Computed values

compound & case & theory & remark & quadrupole coupling C_Q of ²H [MHz] & field-gradient asymmetry η \\
\hline
amorphous InGaZnO4 & H atom (neighbours Zn at 1.90 Å (which has 4 O), In at 1.91 Å (4 O); nearest O at 2.70 and 2.75 Å) at an O vacancy holding one H (charge +1; as H on metal; the missing O was bonded to 1 In, 2 Ga and 1 Zn; nearest metals Zn at 2.0 Å, Ga at 2.2 Å, In at 2.3 Å, Zn at 3.3 Å and Ga at 3.4 Å) & HSE06 on r2SCAN geometries & such values missed their lab check, which had only other elements; a learned potential made the glass; includes a lasting rearrangement of the glass & 0.049 & 0.10 \\
amorphous Ga2O3 & H atom (neighbours Ga at 1.52 Å (which has 4 O); nearest O at 2.39 and 2.53 Å) at an O vacancy holding one H (charge -1; as H on metal; the missing O was bonded to 3 Ga; nearest metals Ga at 1.1 Å, Ga at 1.6 Å, Ga at 2.5 Å, Ga at 3.1 Å and Ga at 3.4 Å) & r2SCAN meta-GGA & such values missed their lab check, which had only other elements; a learned potential made the glass; metals trap two of the electrons, and in HSE06 such forms are almost never as stable as charge +1 & 0.083 & 0.04 \\
a-In–Ga–Zn–O with cation ratio In:Ga:Zn = 5:1:3 & H atom (of a hydroxyl; nearest O at 1.082 and 1.38 Å; its O has Ga at 1.95 Å (which has 4 O), Zn at 1.96 Å (4 O), In at 2.43 Å (5 O)) at interstitial H (charge -1; as a hydroxyl; nearest metals Zn at 2.4 Å, Ga at 2.5 Å, In at 2.6 Å, In at 2.7 Å and In at 2.8 Å) & HSE06 on r2SCAN geometries & such values missed their lab check, which had only other elements; a learned potential made the glass; metals trap two of the electrons, and in HSE06 such forms are almost never as stable as charge +1 & 0.064 & 0.15 \\
a-GaZnO (Ga:Zn = 1:5) & H atom (neighbours Zn at 1.56 Å (which has 3 O), Zn at 1.74 Å (3 O); nearest O at 2.72 and 2.85 Å) at an O vacancy holding one H (charge -1; as H on metal; the missing O was bonded to 4 Zn; nearest metals Zn at 1.7 Å, Zn at 2.1 Å, Zn at 2.2 Å, Zn at 2.7 Å and Ga at 3.1 Å) & LAK on r2SCAN geometries & such values missed their lab check, which had only other elements; a learned potential made the glass; it may ionize in a larger cell; metals trap two of the electrons, and in HSE06 such forms are almost never as stable as charge +1 & 0.073 & 0.39 \\
a-In–Ga–Zn–O with cation ratio In:Ga:Zn = 2:1:1 & H atom (of a hydroxyl; nearest O at 0.987 and 1.78 Å; its O has Zn at 1.97 Å (which has 4 O), In at 2.23 Å (6 O), In at 2.30 Å (5 O)) at interstitial H (charge -1; as a hydroxyl; nearest metals Zn at 2.5 Å, Ga at 2.8 Å, In at 2.8 Å, In at 3.0 Å and In at 3.0 Å) & r2SCAN meta-GGA & such values missed their lab check, which had only other elements; a learned potential made the glass; it may ionize in a larger cell; metals trap two of the electrons, and in HSE06 such forms are almost never as stable as charge +1 & 0.228 & 0.01 \\
a-In–Ga–Zn–O with cation ratio In:Ga:Zn = 1:1:2 & H atom (of a hydroxyl; nearest O at 1.012 and 1.61 Å; its O has Ga at 1.87 Å (which has 4 O), Zn at 1.93 Å (4 O)) at interstitial H (charge +1; as a hydroxyl; nearest metals Zn at 2.3 Å, Ga at 2.4 Å, Ga at 2.7 Å, Zn at 2.9 Å and Zn at 3.1 Å) & r2SCAN meta-GGA & such values missed their lab check, which had only other elements; a learned potential made the glass; includes a lasting rearrangement of the glass & 0.168 & 0.10 \\
a-In–Ga–Zn–O with cation ratio In:Ga:Zn = 1:3:2 & H atom (neighbours Zn at 1.64 Å (which has 3 O), Zn at 1.71 Å (2 O); nearest O at 2.62 and 2.63 Å) at an O vacancy holding one H (charge -1; as H on metal; the missing O was bonded to 1 In, 1 Ga and 1 Zn; nearest metals Zn at 1.5 Å, Ga at 1.6 Å, In at 2.4 Å, Ga at 3.1 Å and Zn at 3.3 Å) & LAK on r2SCAN geometries & such values missed their lab check, which had only other elements; a learned potential made the glass; the structure isn't a minimum in HSE06; metals trap two of the electrons, and in HSE06 such forms are almost never as stable as charge +1 & 0.090 & 0.07 \\
amorphous In-Ga-Zn oxide (In:Ga:Zn = 2:2:1) & H atom (of a hydroxyl; nearest O at 0.971 and 2.10 Å; its O has Ga at 2.01 Å (which has 5 O), In at 2.21 Å (7 O), In at 2.46 Å (6 O)) at interstitial H (charge -1; as a hydroxyl; nearest metals Ga at 2.7 Å, Zn at 2.7 Å, In at 2.9 Å, In at 2.9 Å and In at 3.1 Å) & HSE06 on r2SCAN geometries & such values missed their lab check, which had only other elements; a learned potential made the glass; metals trap two of the electrons, and in HSE06 such forms are almost never as stable as charge +1 & 0.278 & 0.04 \\
a-InZnO (In:Zn = 2:1) & H atom (of a hydroxyl; nearest O at 0.991 and 1.71 Å; its O has In at 2.13 Å (which has 6 O), In at 2.22 Å (6 O)) at interstitial H (charge -1; as a hydroxyl; nearest metals In at 2.6 Å, Zn at 2.7 Å, In at 2.7 Å, In at 2.7 Å and Zn at 2.8 Å) & HSE06 on r2SCAN geometries & such values missed their lab check, which had only other elements; a learned potential made the glass; it may ionize in a larger cell; metals trap two of the electrons, and in HSE06 such forms are almost never as stable as charge +1 & 0.215 & 0.01 \\
a-In–Ga–Zn–O with cation ratio In:Ga:Zn = 4:2:3 & H atom (neighbours In at 1.75 Å (which has 4 O), In at 2.09 Å (5 O); nearest O at 2.41 and 2.52 Å) at interstitial H (charge -1; as H on metal; nearest metals In at 1.7 Å, In at 2.1 Å, Zn at 2.9 Å, Ga at 3.0 Å and In at 3.1 Å) & HSE06 on r2SCAN geometries & such values missed their lab check, which had only other elements; a learned potential made the glass; usually not the lowest form at this charge & 0.068 & 0.14 \\
a-InZnO (In:Zn = 1:3) & H atom (neighbours Zn at 1.62 Å (which has 4 O), In at 1.96 Å (5 O); nearest O at 2.60 and 2.70 Å; H at 2.18 Å) at an O vacancy holding two H (charge 0; as two H on metals; the missing O was bonded to 1 In and 3 Zn; nearest metals Zn at 2.1 Å, Zn at 2.1 Å, Zn at 2.3 Å, In at 2.3 Å and Zn at 3.2 Å) & HSE06 on r2SCAN geometries & such values missed their lab check, which had only other elements; a learned potential made the glass & 0.061 & 0.46 \\
amorphous Ga-Zn oxide (Ga:Zn = 5:1) & H atom (neighbours Ga at 1.55 Å (which has 3 O), Ga at 2.04 Å (4 O); nearest O at 2.40 and 2.53 Å) at interstitial H (charge -1; as H on metal; nearest metals Ga at 1.5 Å, Ga at 2.0 Å, Ga at 3.2 Å, Zn at 3.3 Å and Ga at 3.6 Å) & HSE06 on r2SCAN geometries & such values missed their lab check, which had only other elements; a learned potential made the glass; usually not the lowest form at this charge; includes a lasting rearrangement of the glass & 0.081 & 0.26 \\
a-In–Ga–Zn–O with cation ratio In:Ga:Zn = 2:1:2 & H atom (of a hydroxyl; nearest O at 0.968 and 2.36 Å; its O has Zn at 1.96 Å (which has 4 O), Zn at 2.28 Å (5 O), In at 2.53 Å (6 O)) at interstitial H (charge -1; as a hydroxyl; nearest metals Zn at 2.5 Å, In at 2.6 Å, Ga at 2.6 Å, Zn at 2.6 Å and Zn at 2.7 Å) & HSE06 on r2SCAN geometries & such values missed their lab check, which had only other elements; a learned potential made the glass; it may ionize in a larger cell; metals trap two of the electrons, and in HSE06 such forms are almost never as stable as charge +1 & 0.295 & 0.03 \\
amorphous In-Ga-Zn oxide (In:Ga:Zn = 3:1:1) & H atom (neighbours Ga at 1.66 Å (which has 4 O), In at 1.92 Å (5 O); nearest O at 2.50 and 2.65 Å; H at 2.29 Å) at an O vacancy holding two H (charge 0; as two H on metals; the missing O was bonded to 3 In and 1 Ga; nearest metals Ga at 1.8 Å, In at 2.3 Å, In at 2.7 Å, In at 2.7 Å and In at 3.4 Å) & HSE06 on r2SCAN geometries & such values missed their lab check, which had only other elements; a learned potential made the glass & 0.076 & 0.14 \\
a-In–Ga–Zn–O with cation ratio In:Ga:Zn = 3:2:1 & H atom (neighbours Ga at 1.61 Å (which has 3 O), Zn at 2.19 Å (4 O); nearest O at 2.76 and 2.78 Å) at an O vacancy holding two H (charge +2; as one H on metal and a hydroxyl; the missing O was bonded to 2 In, 1 Ga and 1 Zn; nearest metals Ga at 1.9 Å, Zn at 2.4 Å, In at 2.7 Å, In at 3.0 Å and In at 3.7 Å) & r2SCAN meta-GGA & such values missed their lab check, which had only other elements; a learned potential made the glass & 0.066 & 0.09 \\
a-In–Ga–Zn–O with cation ratio In:Ga:Zn = 4:1:1 & H atom (neighbours Zn at 1.77 Å (which has 4 O), In at 1.81 Å (5 O); nearest O at 2.45 and 2.52 Å) at interstitial H (charge -1; as H on metal; nearest metals Zn at 1.8 Å, In at 1.8 Å, In at 2.8 Å, Ga at 2.9 Å and In at 3.0 Å) & HSE06 on r2SCAN geometries & such values missed their lab check, which had only other elements; a learned potential made the glass; usually not the lowest form at this charge & 0.080 & 0.03 \\